First-principles data

DFT-LDA predicts that Se-site Te (site 3 of 3) in Sb4Se3 in R-3m (16.7% Te-doped) has a density of states within about 0.4 eV of the Fermi level of 0.112 states/eV per atom.

r2SCAN meta-GGA predicts that Al-site Ga in NiAl in I41/amd (on 1 of 18 sublattice sites) has a density of states within about 0.4 eV of the Fermi level of 0.264 states/eV per atom.

HISS predicts that Mg2Ge in P4/nmm has a density of states within about 0.4 eV of the Fermi level of 0.195 states/eV per atom.

DFT (PBEsol) gives CrSi2-type NbGe2 a density of states within about 0.4 eV of the Fermi level of 0.357 states/eV per atom.

HSE06 hybrid DFT gives Pd substituting for Cu in Ni4Cu4Zn in I4/mmm (1 in 12) a density of states within about 0.4 eV of the Fermi level of 0.541 states/eV per atom.

DFT (PBEsol) predicts that Ta-site vanadium in Ti3TaIn2 in P4/mmm (on 1 of 4 sublattice sites) has a density of states within about 0.4 eV of the Fermi level of 0.898 states/eV per atom.

PBEsol+U gives Mn2B in I4/mcm a density of states within about 0.4 eV of the Fermi level of 0.987 states/eV per atom.

DFT (PBEsol) gives IrIn8O8 in I4/mmm a density of states within about 0.4 eV of the Fermi level of 0.329 states/eV per atom, a spin polarisation near the Fermi level of -3.22 % and a largest spin moment on one atom of 0.021 μB.